Calculated properties

non-crystalline Al2O3 with 7.2 surface OH groups per square nanometer, bis(ethylcyclopentadienyl)ruthenium adsorbed on a full inhibitor layer of ethanol (bound by EtOH + OH* → C2H5O* + H2O; 5.4 per nm²), 1.11 nm² cell
functional: transition-state theory on ωB97M-V//r²SCAN+rVV10
remark: not checked against measurements; one patch of a glass that a learned potential made; the slab has a lower form; with estimated vibrations
Arrhenius E_des for intact molecular desorption at 250 °C: 0.79 eV
base-10 logarithm of the rate constant for desorption of the intact molecule in s⁻¹ at 150 °C: 8.8
base-10 logarithm of the rate constant for desorption of the intact molecule in s⁻¹ at 250 °C: 10.6
base-10 logarithm of the rate constant for desorption of the intact molecule in s⁻¹ at 350 °C: 11.9

non-crystalline HfO2 with 6.7 surface OH groups per square nanometer, tetrakis(dimethylamido)hafnium adsorbed on a full inhibitor layer of methoxytrimethylsilane (bound by SiMe3(OMe) + H* → SiC3H9* + CH4O; 2.5 per nm²), less one molecule per cell,, 1.19 nm² cell
functional: transition-state theory on optB88-vdW//r²SCAN+rVV10
remark: not checked against measurements; one patch of a glass that a learned potential made; with estimated vibrations
Arrhenius E_des for intact molecular desorption at 250 °C: 1.15 eV
base-10 logarithm of the rate constant for desorption of the intact molecule in s⁻¹ at 150 °C: 5.4
base-10 logarithm of the rate constant for desorption of the intact molecule in s⁻¹ at 250 °C: 8.1
base-10 logarithm of the rate constant for desorption of the intact molecule in s⁻¹ at 350 °C: 9.8

bare W(110), HfCl4 adsorbed on a full inhibitor layer of 1,2-ethanedithiol (bound by ethanedithiol → C2H4* + 2 S* + H2; 2.0 per nm²), 1.48 nm² cell
functional: transition-state theory on optB88-vdW//r²SCAN+rVV10
remark: not checked against measurements; the inhibitors move aside, over an unknown barrier; with estimated vibrations
Arrhenius E_des for intact molecular desorption at 250 °C: 0.98 eV
base-10 logarithm of the rate constant for desorption of the intact molecule in s⁻¹ at 150 °C: 6.6
base-10 logarithm of the rate constant for desorption of the intact molecule in s⁻¹ at 250 °C: 8.8
base-10 logarithm of the rate constant for desorption of the intact molecule in s⁻¹ at 350 °C: 10.3

non-crystalline SiO2 with 4.1 surface OH groups per square nanometer, HfI4 adsorbed, 1.45 nm² cell
functional: transition-state theory on ωB97M-V//r²SCAN+rVV10
remark: not checked against measurements; one patch of a glass that a learned potential made; the reference surface relaxed to a lower form; the slab has a lower form
Arrhenius E_des for intact molecular desorption at 250 °C: 1.44 eV
base-10 logarithm of the rate constant for desorption of the intact molecule in s⁻¹ at 150 °C: 1.4
base-10 logarithm of the rate constant for desorption of the intact molecule in s⁻¹ at 250 °C: 4.7
base-10 logarithm of the rate constant for desorption of the intact molecule in s⁻¹ at 350 °C: 6.9
base-10 logarithm of the rate constant for desorption of the intact molecule in s⁻¹ at 450 °C: 8.5

non-crystalline TiO2 with 4.1 surface OH groups per square nanometer, butanal adsorbed, 1.46 nm² cell
functional: transition-state theory on ωB97M-V//r²SCAN+rVV10
remark: not checked against measurements; one patch of a glass that a learned potential made
Arrhenius E_des for intact molecular desorption at 250 °C: 1.12 eV
base-10 logarithm of the rate constant for desorption of the intact molecule in s⁻¹ at 150 °C: 4.4
base-10 logarithm of the rate constant for desorption of the intact molecule in s⁻¹ at 250 °C: 7.0
base-10 logarithm of the rate constant for desorption of the intact molecule in s⁻¹ at 350 °C: 8.7
base-10 logarithm of the rate constant for desorption of the intact molecule in s⁻¹ at 450 °C: 9.9

amorphous WO3 surface bearing 4.1 OH groups per square nanometer, a model of the native oxide on W metal, dimethylbis(methylcyclopentadienyl)hafnium adsorbed, 1.46 nm² cell
functional: transition-state theory on HSE06-D3(BJ)//r²SCAN+rVV10
remark: not checked against measurements; one patch of a glass that a learned potential made
Arrhenius E_des for intact molecular desorption at 250 °C: 0.83 eV
base-10 logarithm of the rate constant for desorption of the intact molecule in s⁻¹ at 150 °C: 7.8
base-10 logarithm of the rate constant for desorption of the intact molecule in s⁻¹ at 250 °C: 9.7
base-10 logarithm of the rate constant for desorption of the intact molecule in s⁻¹ at 350 °C: 11.0
base-10 logarithm of the rate constant for desorption of the intact molecule in s⁻¹ at 450 °C: 11.9

clean (110) surface of molybdenum, bis(ethylcyclopentadienyl)ruthenium adsorbed on a full inhibitor layer of bis(dimethylamino)dimethylsilane (bound by SiMe2(NMe2)2 → SiC6H17N2* + ½ H2; 2.0 per nm²), 1.54 nm² cell
functional: transition-state theory on rev-vdW-DF2//r²SCAN+rVV10
remark: not checked against measurements; with estimated vibrations
Arrhenius E_des for intact molecular desorption at 250 °C: 0.57 eV
base-10 logarithm of the rate constant for desorption of the intact molecule in s⁻¹ at 150 °C: 11.4
base-10 logarithm of the rate constant for desorption of the intact molecule in s⁻¹ at 250 °C: 12.8

bare TiSi2 (C54) (001), MoO2Cl2 adsorbed on a full inhibitor layer of pyridine (bound by pyridine → C5H4N* + H*; 3.8 per nm²), less one molecule per cell,, 1.57 nm² cell
functional: transition-state theory on r²SCAN+rVV10
remark: not checked against measurements; the slab has a lower form; with estimated vibrations
Arrhenius E_des for intact molecular desorption at 400 °C: 1.62 eV
base-10 logarithm of the Arrhenius A factor for non-dissociative desorption in s⁻¹ at 400 °C: 17.9
base-10 logarithm of the rate constant for desorption of the intact molecule in s⁻¹ at 250 °C: 2.2
base-10 logarithm of the rate constant for desorption of the intact molecule in s⁻¹ at 400 °C: 5.7
base-10 logarithm of the rate constant for desorption of the intact molecule in s⁻¹ at 550 °C: 7.9

beta-Si3N4 (0001) with 6.0 OH and 6.0 NH groups per nm², HfCl4 adsorbed on a full inhibitor layer of (dimethylamino)trimethylsilane (bound by SiMe3(NMe2) + H* → SiC3H9* + C2H7N; 2.0 per nm²), less one molecule per cell,, 1.50 nm² cell
functional: transition-state theory on HSE06-D3(BJ)//r²SCAN+rVV10
remark: not checked against measurements; the slab has a lower form; with estimated vibrations
Arrhenius E_des for intact molecular desorption at 250 °C: 1.98 eV
base-10 logarithm of the rate constant for desorption of the intact molecule in s⁻¹ at 150 °C: -5.6
base-10 logarithm of the rate constant for desorption of the intact molecule in s⁻¹ at 250 °C: -1.0
base-10 logarithm of the rate constant for desorption of the intact molecule in s⁻¹ at 350 °C: 2.0

hydroxylated monoclinic ZrO2(-111), with 4.5 bridging OH per nm², H2O adsorbed on a full inhibitor layer of butanal (bound by butanal + H* → C4H9O*; 3.0 per nm²), 1.33 nm² cell
functional: transition-state theory on rev-vdW-DF2//r²SCAN+rVV10
remark: r2SCAN+rVV10 missed its lab check on layers' densities and losses
Arrhenius E_des for intact molecular desorption at 250 °C: 1.07 eV
base-10 logarithm of the rate constant for desorption of the intact molecule in s⁻¹ at 150 °C: 4.1
base-10 logarithm of the rate constant for desorption of the intact molecule in s⁻¹ at 250 °C: 6.5
base-10 logarithm of the rate constant for desorption of the intact molecule in s⁻¹ at 350 °C: 8.2
base-10 logarithm of the rate constant for desorption of the intact molecule in s⁻¹ at 450 °C: 9.3

clean (0001) surface of ruthenium, butanethiol adsorbed, 1.01 nm² cell
functional: transition-state theory on optB88-vdW//r²SCAN+rVV10
remark: not checked against measurements
Arrhenius E_des for intact molecular desorption at 250 °C: 1.65 eV
base-10 logarithm of the rate constant for desorption of the intact molecule in s⁻¹ at 150 °C: -1.4
base-10 logarithm of the rate constant for desorption of the intact molecule in s⁻¹ at 250 °C: 2.4
base-10 logarithm of the rate constant for desorption of the intact molecule in s⁻¹ at 350 °C: 4.9
base-10 logarithm of the rate constant for desorption of the intact molecule in s⁻¹ at 450 °C: 6.7

clean (111) surface of copper, methoxytrimethylsilane adsorbed, 0.88 nm² cell
functional: transition-state theory on optB88-vdW//r²SCAN+rVV10
remark: not checked against measurements
Arrhenius E_des for intact molecular desorption at 250 °C: 0.52 eV
base-10 logarithm of the rate constant for desorption of the intact molecule in s⁻¹ at 150 °C: 11.0
base-10 logarithm of the rate constant for desorption of the intact molecule in s⁻¹ at 250 °C: 12.2
base-10 logarithm of the rate constant for desorption of the intact molecule in s⁻¹ at 350 °C: 13.0